compound	case	functional	kinetic energy of the primary knock-on atom at 27.48 fs [eV]	kinetic energy of the primary knock-on atom at 41.64 fs [eV]	kinetic energy of the primary knock-on atom at 63.57 fs [eV]	kinetic energy of the primary knock-on atom at 92.56 fs [eV]	kinetic energy of the primary knock-on atom at 139.1 fs [eV]	kinetic energy of the primary knock-on atom at 208.52 fs [eV]
disilicon dinitride oxide	primary O recoil, sinoite structure, c < b < a, PKA bonded to 2 Si, 200-atom supercell, 0 K, recoil along [-0.18 0.26 1], 61° from the direction to a bonded neighbor, impact parameter 1.3 Å with the N atom 2.5 Å ahead, single trajectory, PKA energy 18.8 eV	r2SCAN molecular dynamics	2.62	0.64	0.70	0.47	0.57	0.14